{"formula": "InTiRh2", "sg": "#139", "xc": "DFT (r2SCAN)", "volume per atom [Å^3/atom]": 15.5}
{"formula": "Co15Zn8YS32", "sg": "#166", "xc": "DFT (r2SCAN)", "ΔEf [eV per atom]": -0.70}
{"formula": "Fe4Co3Ir", "sg": "Im-3m", "case": "(110) surface", "xc": "DFT (r2SCAN)", "surface formation energy [J/m²]": 2.47}
{"formula": "ZnNdAsO", "sg": "#166", "xc": "DFT (r2SCAN)", "elastic shear modulus [GPa]": 50, "Young's modulus [GPa]": 128}
{"formula": "ordered In0.5Ga0.5As", "sg": "#112", "xc": "r2SCAN+rVV10", "elastic shear modulus [GPa]": 36, "Young's modulus [GPa]": 92}
{"formula": "Ti2ClF7", "sg": "#15", "xc": "DFT (r2SCAN)", "volume per atom [Å^3/atom]": 16.0}
{"formula": "AlCo2Ta2Ge", "sg": "#115", "xc": "r2SCAN, from the Fermi surface", "direction-averaged plasma frequency [eV]": 2.77}
{"formula": "Li4C3N2 (100)", "sg": "#123", "xc": "DFT (r2SCAN)", "remark": "perhaps lowered by a distortion", "surface formation energy [J/m²]": 0.42}